r²SCAN+rVV10 gives triclinic Ga2Se3TeZn (space group P1, triclinic) a cell volume per atom of 25 Å³/atom.
r²SCAN+rVV10 predicts that orthorhombic Ag2CsI4Na (space group I222, orthorhombic) has a cell volume per atom of 40 Å³/atom.
r²SCAN+rVV10 predicts that rhombohedral Bi3GeLi3Mg5 (space group R3m, rhombohedral) has a cell volume per atom of 24 Å³/atom.
r2SCAN meta-GGA gives rhombohedral Co2MnZn2 (space group R-3m, rhombohedral) a cell volume per atom of 12 Å³/atom.
r²SCAN+rVV10 gives monoclinic CsGa3I8 (space group C2/m, monoclinic) a cell volume per atom of 45 Å³/atom.
r2SCAN meta-GGA gives monoclinic BrCl4Li5 (space group C2/m, monoclinic) a cell volume per atom of 18 Å³/atom.
r2SCAN meta-GGA gives AlP3 (space group R-3m) a cell volume per atom of 17 Å³/atom.
r2SCAN meta-GGA gives orthorhombic Co2Ge7Y3 (space group Cmmm, orthorhombic) a cell volume per atom of 18 Å³/atom.
r2SCAN meta-GGA predicts that Ni2InSn2 (space group Pmmn) has a cell volume per atom of 18 Å³/atom.
r2SCAN meta-GGA predicts that Ba2Cr5S10 (space group P-1) has a cell volume per atom of 20 Å³/atom.
r2SCAN meta-GGA predicts that cubic FeMnSb (space group F-43m, cubic) has a cell volume per atom of 18 Å³/atom.
r²SCAN+rVV10 gives monoclinic Se4SiSn2 (space group Cm, monoclinic) a cell volume per atom of 29 Å³/atom.
r2SCAN meta-GGA gives tetragonal Ge2Mg2Y (space group I4/mmm, tetragonal) a cell volume per atom of 21 Å³/atom.
r2SCAN meta-GGA predicts that Ce2PrTbN4 (space group P2/m) has a cell volume per atom of 16 Å³/atom.
r2SCAN meta-GGA gives hexagonal Cr3Ta4 (space group P6/mmm, hexagonal) a cell volume per atom of 15 Å³/atom.
r2SCAN meta-GGA gives TaMo3 (space group Cmmm) a cell volume per atom of 16 Å³/atom.